Computed values

1. bare Ru(0001), reaction [C7H5O]* + HfCp(NMe2)3 → NMe2* + [C7H5O]Hf(C5H5)(NMe2)2* (HfCp(NMe2)3 = (cyclopentadienyl)tris(dimethylamido)hafnium) at a full inhibitor layer of benzaldehyde (bound by benzaldehyde → C7H5O* + ½ H2; 2.5 per nm²), 1.57 nm² cell: optB88-vdW//r2SCAN+rVV10 (remark: not checked against measurements; a surface atom is drawn up, over an unknown barrier) reaction energy with the products still adsorbed, referenced to the separated reactants 0.56 eV
2. amorphous InGaZnO4 quenched at 3 K/ps, Ga atom (bonded to 4 O; 2.61 Å from the defect) at interstitial H (charge -1; as H on metal; nearest metals In at 1.8 Å, Ga at 2.1 Å, Ga at 2.6 Å, Ga at 2.8 Å and Ga at 2.8 Å): HSE06 on r2SCAN geometries (remark: such values missed their lab check; a learned potential made the glass; usually not the lowest form at this charge; includes a lasting rearrangement of the glass) ⁷¹Ga quadrupolar coupling constant C_Q 15.6 MHz